Compound & Case & Functional & Remark & Result \\
\hline
Si & Fᵢ-Cᵢ, charge 0, Cs symmetry, local vibrational mode: the 2nd highest of 3 & DFT-r2SCAN & - & vibrational frequency in the harmonic approximation 845 cm^-1; harmonic frequency calculated in the 64-atom host supercell with one k-point 849 cm^-1; vibrational frequency in the harmonic approximation with the defect's C labelled as ¹³C rather than ¹²C 819 cm^-1 \\
amorphous SiO2 with 4.1 OH per nm² & band of the C-C stretch of CH bonded to two C (mixed with the skeletal bend at CH bonded to two C; bend of CH bonded to two C; the 4th highest in wavenumber of 4 such; one mode per cell) at the reacting site after the step O-H* + SiPh(OMe)3 → O-SiPh(OMe)2* + MeOH, 1.5 nm² cell & rev-vdW-DF2 & such values missed their lab check in r2SCAN+rVV10; one small patch, and a learned potential made the glass; the product may have lower forms & vibrational frequency in the harmonic approximation 1025 cm^-1 \\
β-Si₃N₄(0001) with surface densities of 6.0 nm⁻² for NH₂ and 6.0 nm⁻² for NH & band of the N-H stretch of weakly hydrogen-bonded NH bonded to Hf and Si (one mode per cell) at the reacting site after the step N-H* + Hf(NMe2)4 → N-Hf(NMe2)3* + HNMe2, 1.5 nm² cell & DFT-PBEsol & such values missed their lab check in r2SCAN+rVV10; the product may have lower forms & vibrational frequency in the harmonic approximation 3414 cm^-1 \\